Simulation summary

Formula & System & Theory & Remark & Result \\
\hline
non-crystalline In-Zn oxide of metal composition In:Zn = 1:2 & O atom (bonded to 2 In and 1 Zn; to 2 In and 2 Zn without the defect; 1.71 Å from the defect) at interstitial H (charge -1; as a hydroxyl; nearest metals Zn at 2.5 Å, Zn at 2.7 Å, In at 2.8 Å, Zn at 2.8 Å and In at 3.1 Å) & HSE06 on r2SCAN geometries & such values missed their lab check; a learned potential made the glass; it may ionize in a larger cell; metals trap two of the electrons, and in HSE06 such forms are almost never as stable as charge +1; includes a lasting rearrangement of the glass & ¹⁷O QCC (C_Q) 1.94 MHz \\
non-crystalline Ga-Zn oxide of metal composition Ga:Zn = 5:1 & O atom (bonded to 3 Ga; 3.70 Å from the defect) at interstitial H (charge +1; as a hydroxyl; nearest metals Ga at 2.4 Å, Ga at 2.5 Å, Ga at 2.5 Å, Zn at 3.0 Å and Ga at 3.1 Å) & LAK on r2SCAN geometries & such values missed their lab check; a learned potential made the glass & ¹⁷O QCC (C_Q) 5.66 MHz \\
amorphous oxide with a metal composition of In:Ga:Zn = 2:3:1 & O atom (bonded to 1 In and 2 Ga; 3.91 Å from the defect) at interstitial H (charge +1; as a hydroxyl; nearest metals Zn at 2.3 Å, Ga at 2.6 Å, In at 2.6 Å, In at 2.7 Å and Ga at 2.9 Å) & LAK on r2SCAN geometries & such values missed their lab check; a learned potential made the glass & ¹⁷O QCC (C_Q) 5.52 MHz \\
non-crystalline Ga-Zn oxide of metal composition Ga:Zn = 1:1 & O atom (bonded to 2 Ga and 1 Zn; to 2 Ga and 2 Zn without the defect; 3.25 Å from the defect) at an O vacancy (charge 0; the missing O was bonded to 4 Zn; nearest metals Zn at 1.8 Å, Zn at 1.8 Å, Zn at 1.9 Å, Zn at 3.0 Å and Ga at 3.3 Å) & r2SCAN & such values missed their lab check; a learned potential made the glass & ¹⁷O QCC (C_Q) 3.28 MHz; asymmetry parameter η of the electric field gradient tensor 0.37 \\
non-crystalline In-Zn oxide of metal composition In:Zn = 1:1 & O atom (bonded to 3 In and 1 Zn; 2.79 Å from the defect) at an O vacancy holding one H (charge +1; as H on metal; the missing O was bonded to 3 In; nearest metals In at 1.9 Å, In at 2.3 Å, In at 2.6 Å, Zn at 3.3 Å and Zn at 3.3 Å) & HSE06 on r2SCAN geometries & such values missed their lab check; a learned potential made the glass; includes a lasting rearrangement of the glass & ¹⁷O QCC (C_Q) -2.11 MHz \\
amorphous oxide with a metal composition of In:Ga:Zn = 1:1:4 & O atom (bonded to 1 In, 1 Ga and 1 Zn at 1.86 to 2.09 Å), defect-free, quenched sample 5 & LAK on r2SCAN geometries & such values missed their lab check; a learned potential made the glass & ¹⁷O QCC (C_Q) 3.37 MHz \\
amorphous oxide with a metal composition of In:Ga:Zn = 1:4:1 & O atom (bonded to 2 Ga and 1 Zn at 1.81 to 2.03 Å), defect-free, quenched sample 3 & r2SCAN with semicore states & such values missed their lab check; a learned potential made the glass & ¹⁷O QCC (C_Q) 5.37 MHz \\
non-crystalline InGaZnO$_{4}$ & O atom (bonded to 1 In, 1 Ga and 1 Zn; 2.83 Å from the defect) at an O vacancy holding one H (charge -1; as H on metal; the missing O was bonded to 2 Ga and 1 Zn; nearest metals Ga at 1.5 Å, Ga at 1.5 Å, Zn at 2.0 Å, Zn at 3.8 Å and In at 3.8 Å) & HSE06 on r2SCAN geometries & such values missed their lab check; a learned potential made the glass; metals trap two of the electrons, and in HSE06 such forms are almost never as stable as charge +1 & ¹⁷O QCC (C_Q) 4.46 MHz \\
non-crystalline In-Zn oxide of metal composition In:Zn = 1:5 & O atom (bonded to 3 In and 1 Zn; 3.87 Å from the defect) at an O vacancy holding two H (charge +2; as one H on metal and a hydroxyl; the missing O was bonded to 2 In and 2 Zn; nearest metals Zn at 1.9 Å, Zn at 1.9 Å, In at 2.6 Å, In at 2.9 Å and Zn at 3.3 Å) & r2SCAN & such values missed their lab check; a learned potential made the glass & ¹⁷O QCC (C_Q) -2.50 MHz; asymmetry parameter η of the electric field gradient tensor 0.30 \\
non-crystalline Ga-Zn oxide of metal composition Ga:Zn = 1:2 & O atom (bonded to 1 Ga and 3 Zn; 3.50 Å from the defect) at an O vacancy holding two H (charge +2; as one H on metal and a hydroxyl; the missing O was bonded to 1 Ga and 3 Zn; nearest metals Ga at 1.7 Å, Zn at 2.3 Å, Zn at 2.8 Å, Zn at 3.0 Å and Zn at 3.4 Å) & LAK on r2SCAN geometries & such values missed their lab check; a learned potential made the glass & ¹⁷O QCC (C_Q) -1.63 MHz \\
amorphous Ga-Zn oxide (Ga:Zn = 2:1) & O atom (bonded to 2 Ga and 2 Zn; 3.24 Å from the defect) at interstitial H (charge +1; as a hydroxyl; nearest metals Zn at 2.3 Å, Ga at 2.4 Å, Zn at 2.8 Å, Ga at 3.0 Å and Ga at 3.1 Å) & HSE06 on r2SCAN geometries & such values missed their lab check; a learned potential made the glass & ¹⁷O QCC (C_Q) 2.82 MHz \\
amorphous In-Ga-Zn oxide (In:Ga:Zn = 3:1:1) & O atom (bonded to 3 In; 2.81 Å from the defect) at an O vacancy (charge 0; the missing O was bonded to 2 In and 1 Ga; nearest metals In at 1.6 Å, Ga at 1.7 Å, In at 2.2 Å, In at 3.1 Å and Zn at 3.5 Å) & HSE06 on r2SCAN geometries & such values missed their lab check; a learned potential made the glass & ¹⁷O QCC (C_Q) 6.03 MHz \\
non-crystalline In-Ga oxide of metal composition In:Ga = 1:1 & O atom (bonded to 2 In and 1 Ga; 3.78 Å from the defect) at an O vacancy (charge +2; the missing O was bonded to 3 In and 1 Ga; nearest metals In at 2.3 Å, Ga at 2.4 Å, In at 2.6 Å, In at 2.8 Å and In at 3.8 Å) & r2SCAN & such values missed their lab check; a learned potential made the glass & ¹⁷O QCC (C_Q) 5.26 MHz; asymmetry parameter η of the electric field gradient tensor 0.04 \\
amorphous In-Ga oxide (In:Ga = 2:1) & O atom (bonded to 3 In at 2.07 to 2.20 Å), defect-free, quenched sample 4 & LAK on r2SCAN geometries & such values missed their lab check; a learned potential made the glass & ¹⁷O QCC (C_Q) 2.39 MHz \\
amorphous Ga-Zn oxide (Ga:Zn = 1:5) & O atom (bonded to 4 Zn; 3.40 Å from the defect) at an O vacancy holding two H (charge 0; as two H on metals; the missing O was bonded to 1 Ga and 3 Zn; nearest metals Ga at 1.6 Å, Zn at 2.1 Å, Zn at 2.2 Å, Zn at 3.0 Å and Zn at 3.5 Å) & LAK on r2SCAN geometries & such values missed their lab check; a learned potential made the glass; includes a lasting rearrangement of the glass & ¹⁷O QCC (C_Q) 4.02 MHz \\
amorphous oxide with a metal composition of In:Ga:Zn = 3:2:1 & O atom (bonded to 3 In and 1 Zn; 2.94 Å from the defect) at an O vacancy with one H 2.0 Å away (charge -1; as H on metal; the missing O was bonded to 3 In and 1 Ga; the metals nearest to the vacant site are Ga at 1.8 Å, In at 1.8 Å, In at 2.2 Å, In at 2.4 Å and Ga at 3.8 Å) & r2SCAN & such values missed their lab check; a learned potential made the glass; it may ionize in a larger cell; metals trap two of the electrons, and in HSE06 such forms are almost never as stable as charge +1 & ¹⁷O QCC (C_Q) 3.93 MHz; asymmetry parameter η of the electric field gradient tensor 0.28 \\
amorphous In-Zn oxide (In:Zn = 5:1) & O atom (bonded to 4 In; 3.49 Å from the defect) at an O vacancy holding one H (charge +1; as H on metal; the missing O was bonded to 3 In; nearest metals In at 2.0 Å, In at 2.3 Å, In at 2.3 Å, Zn at 3.0 Å and In at 3.4 Å) & HSE06 on r2SCAN geometries & such values missed their lab check; a learned potential made the glass & ¹⁷O QCC (C_Q) 2.70 MHz \\
non-crystalline In-Ga oxide of metal composition In:Ga = 1:2 & O atom (bonded to 1 In and 2 Ga; 3.40 Å from the defect) at an O vacancy holding one H (charge -1; as H on metal; the missing O was bonded to 1 In and 2 Ga; nearest metals Ga at 1.6 Å, In at 1.7 Å, Ga at 2.1 Å, Ga at 3.2 Å and Ga at 3.8 Å) & LAK on r2SCAN geometries & such values missed their lab check; a learned potential made the glass; metals trap two of the electrons, and in HSE06 such forms are almost never as stable as charge +1 & ¹⁷O QCC (C_Q) 4.35 MHz \\
amorphous oxide with a metal composition of In:Ga:Zn = 1:1:2 & O atom (bonded to 1 Ga and 3 Zn; 2.56 Å from the defect) at an O vacancy holding two H (charge 0; as two H on metals; the missing O was bonded to 2 In and 2 Zn; nearest metals Zn at 1.8 Å, In at 2.2 Å, In at 2.4 Å, Zn at 2.6 Å and Ga at 3.3 Å) & LAK on r2SCAN geometries & such values missed their lab check; a learned potential made the glass & ¹⁷O QCC (C_Q) 2.39 MHz \\
amorphous In-Ga-Zn oxide (In:Ga:Zn = 5:1:3) & O atom (bonded to 2 In and 2 Zn; 3.46 Å from the defect) at an O vacancy (charge +2; the missing O was bonded to 1 In, 1 Ga and 1 Zn; nearest metals Ga at 1.8 Å, Zn at 2.1 Å, In at 2.4 Å, Zn at 3.3 Å and In at 3.4 Å) & LAK on r2SCAN geometries & such values missed their lab check; a learned potential made the glass & ¹⁷O QCC (C_Q) 1.35 MHz \\
non-crystalline Ga$_{2}$O$_{3}$ & O atom (bonded to 3 Ga; 3.57 Å from the defect) at an O vacancy holding one H (charge -1; as H on metal; the missing O was bonded to 3 Ga; nearest metals Ga at 2.0 Å, Ga at 2.0 Å, Ga at 2.6 Å, Ga at 2.7 Å and Ga at 3.0 Å) & LAK on r2SCAN geometries & such values missed their lab check; a learned potential made the glass; metals trap two of the electrons & ¹⁷O QCC (C_Q) 4.85 MHz \\
non-crystalline In$_{2}$O$_{3}$ & O atom (bonded to 4 In at 2.08 to 2.29 Å) (the higher in coupling of 2 such), defect-free, quenched sample 6 & LAK on r2SCAN geometries & such values missed their lab check; a learned potential made the glass & ¹⁷O QCC (C_Q) 2.12 MHz \\
amorphous oxide with a metal composition of In:Ga:Zn = 1:3:6 & O atom (bonded to 2 In and 2 Zn; 3.59 Å from the defect) at interstitial H (charge -1; as H on metal; nearest metals Zn at 1.6 Å, In at 2.2 Å, Zn at 2.6 Å, Ga at 2.7 Å and Ga at 3.1 Å) & HSE06 on r2SCAN geometries & such values missed their lab check; a learned potential made the glass; usually not the lowest form at this charge; includes a lasting rearrangement of the glass & ¹⁷O QCC (C_Q) -3.49 MHz \\
amorphous In-Ga oxide (In:Ga = 1:5) & O atom (bonded to 1 In and 2 Ga; 2.35 Å from the defect) at an O vacancy (charge 0; the missing O was bonded to 3 Ga; nearest metals Ga at 1.5 Å, Ga at 1.6 Å, Ga at 2.3 Å, In at 3.5 Å and Ga at 3.7 Å) & r2SCAN & such values missed their lab check; a learned potential made the glass & ¹⁷O QCC (C_Q) 2.69 MHz; asymmetry parameter η of the electric field gradient tensor 0.39 \\
amorphous In-Zn oxide (In:Zn = 2:1) & O atom (bonded to 2 In and 2 Zn; to 3 In and 2 Zn without the defect; 2.59 Å from the defect) at interstitial H (charge -1; as H on metal; nearest metals In at 1.9 Å, In at 1.9 Å, In at 2.5 Å, In at 3.1 Å and In at 3.4 Å) & r2SCAN & such values missed their lab check; a learned potential made the glass; the structure isn't a minimum in HSE06; usually not the lowest form at this charge; includes a lasting rearrangement of the glass & ¹⁷O QCC (C_Q) 2.98 MHz; asymmetry parameter η of the electric field gradient tensor 0.70 \\
amorphous oxide with a metal composition of In:Ga:Zn = 4:1:1 & O atom (bonded to 4 In at 2.19 to 2.22 Å), defect-free, quenched sample 5 & r2SCAN with semicore states & such values missed their lab check; a learned potential made the glass & ¹⁷O QCC (C_Q) 3.70 MHz \\
amorphous oxide with a metal composition of In:Ga:Zn = 3:1:2 & O atom (bonded to 4 In; 3.60 Å from the defect) at interstitial H (charge -1; as H on metal; nearest metals In at 1.9 Å, In at 2.0 Å, Zn at 2.3 Å, Zn at 2.8 Å and In at 3.2 Å) & r2SCAN & such values missed their lab check; a learned potential made the glass; usually not the lowest form at this charge & ¹⁷O QCC (C_Q) -2.19 MHz; asymmetry parameter η of the electric field gradient tensor 0.57 \\
amorphous In-Ga-Zn oxide (In:Ga:Zn = 2:1:1) & O atom (bonded to 3 In and 1 Ga; 2.60 Å from the defect) at an O vacancy holding two H (charge 0; as two H on metals; the missing O was bonded to 1 In, 2 Ga and 1 Zn; nearest metals Ga at 1.7 Å, Zn at 1.8 Å, In at 2.2 Å, Ga at 3.1 Å and In at 3.7 Å) & r2SCAN & such values missed their lab check; a learned potential made the glass; the sign means little, as η is near 1 & ¹⁷O QCC (C_Q) 1.65 MHz; asymmetry parameter η of the electric field gradient tensor 0.90 \\